Simulation summary

[LAK ΔSCF on r2SCAN geometries] amorphous GaZnO_x (Ga/Zn = 5/1), random atom, non-defective (remark: not checked against measurements; a learned potential made the glass): core-level O 1s binding-energy shift (relative to its element's mean in the defect-free film, highest of 16 sites) = 0.82 eV, scatter (1σ) of the core-level O 1s binding-energy shift (over 16 sites) = 0.50 eV, core-level O 1s binding-energy shift (relative to its element's mean in the defect-free film, mean over the 4 sites where it's bonded to 2 Ga and 1 Zn) = -0.03 eV, core-level O 1s binding-energy shift (relative to its element's mean in the defect-free film, mean over the 7 sites where it's bonded to 3 Ga) = 0.31 eV, core-level Zn 2p binding-energy shift (relative to its element's mean in the defect-free film, mean over 4 sites) = -0.35 eV, core-level Zn 2p binding-energy shift (relative to its element's mean in the defect-free film, lowest of 4 sites) = -0.57 eV
[DD-PBE0 on HSE06 geometries] diamond cubic Si [Fd-3m], Ga_{Si}-Fe_{i} associate, charge +1, spin 2, about Cs symmetry, nucleus: Fe with 1 Ga at 2.43 Å and 9 Si at 2.46 to 2.89 Å, part of the defect and with the most spin (remark: transition-metal guests' couplings missed their lab check; the orbital term is left out, and may be large): isotropic ⁵⁷Fe hyperfine coupling a = -10.6 MHz, axial ⁵⁷Fe hyperfine coupling b (A∥ = a + 2b) = -1.80 MHz
[RPBE//r2SCAN+rVV10] bare TiN(100) surface, inhibitor layer of (dimethylamino)trimethylsilane (bound by SiMe3(NMe2) → SiC5H14N* + ½ H2), 1.78 nm² surface unit cell (remark: r2SCAN+rVV10 missed its lab check on layers' densities and losses; its electronic state is in doubt; this layer may not form): reaction energy per added molecule (from 0 to 0.6 per nm²) = 0.97 eV, reaction energy per added molecule (from 0.6 to 1.1 per nm²) = 1.08 eV, reaction energy per added molecule (from 1.1 to 1.7 per nm²) = 1.28 eV, reaction energy per added molecule (from 1.7 to 2.2 per nm²) = 1.95 eV, reaction energy per added molecule (from 2.2 to 2.8 per nm²) = 3.14 eV
[rev-vdW-DF2] surface decomposition of WOI3* to WI3* + O* on the Si termination of tetragonal-phase WSi2(112) (remark: this method puts whole depositions too far uphill; the surface itself rearranges): reaction energy (each species adsorbed separately) = -0.92 eV
[HSE06 on r2SCAN geometries] amorphous indium gallium zinc oxide with an atomic ratio of In:Ga:Zn = 1:1:4, O atom (bonded to 2 Ga and 2 Zn; 3.19 Å from the defect) at an O vacancy (charge 0; the missing O was bonded to 1 In, 1 Ga and 2 Zn; nearest metals Ga at 1.6 Å, Zn at 1.7 Å, In at 2.4 Å, Zn at 2.6 Å and Zn at 3.3 Å) (remark: such values missed their lab check; a learned potential made the glass): quadrupole coupling C_Q of ¹⁷O = -2.17 MHz
[r2SCAN+rVV10] single titanium atom on the (100) face of copper: energy change on exchange with a surface atom = -0.494 eV
[r2SCAN-D4//ωB97X-D3(BJ)] gas-phase dissociative electron attachment e⁻ + SnCl2(NMe2)2 → SnCl(NMe2)2 + Cl⁻ (remark: not checked against measurements): thermochemical threshold energy at 0 K = -0.15 eV
[r2SCAN+rVV10] Ru(0001), with a quarter layer of O in hcp hollows (2×2), O atom (in CH3O3S; bonded to S, and to Ru of the surface; one of 3 alike) of reacted MeSO3H (split into CH3O3S (on Ru) and H (on O)), coverage 0.99 per nm² (remark: other products may be lower): bond length O-S = 1.47 Å, bond length O-Ru (to the surface) = 2.19 Å, height above the adsorbate-free surface's top heavy atom = 1.0 Å
[rev-vdW-DF2//r2SCAN+rVV10] octafluorocyclobutane adsorbed on bare Ge(100), with buckled dimers (p(2×2)), associative (non-dissociative) adsorption at 0.78 nm⁻² (remark: the same calculation in r2SCAN+rVV10 missed its lab check): adsorption energy (negative if bound) = -0.31 eV
[RPBE//rev-vdW-DF2] H adlayer on the mixed Al/Sc-terminated Al3Sc(111) surface, 1.16 nm² surface supercell (remark: not checked against measurements; the surface itself rearranges; at best metastable in rev-vdW-DF2): mean formation energy per adsorbate (20.7 per nm², against H2(g)) = 0.08 eV
[r2SCAN + Boltzmann transport with a constant mean free path] rock-salt YSe, structure optimized with r2SCAN (remark: this method missed its lab check; the lattice has imaginary phonons at 295 K in one or more functionals): ordinary weak-field Hall coefficient at 295 K (negative if electron-like) = -2.35 ×10⁻¹⁰ m³/C
[transition-state theory on ωB97M-V//r2SCAN+rVV10] a-TiO2 with a surface OH coverage of 4.1 per nm², HfCl4 adsorbed on a full inhibitor layer of ethanol (bound by EtOH + OH* → C2H5O* + H2O; 4.1 per nm²), less one molecule per cell,, 1.46 nm² surface unit cell (remark: not checked against measurements; one patch of a glass that a learned potential made; with estimated vibrations): Arrhenius activation energy of molecular desorption (250 °C) = 2.20 eV, log10 of the rate constant of molecular desorption in s⁻¹ (150 °C) = -8.4, log10 of the rate constant of molecular desorption in s⁻¹ (250 °C) = -3.4, log10 of the rate constant of molecular desorption in s⁻¹ (350 °C) = 0.0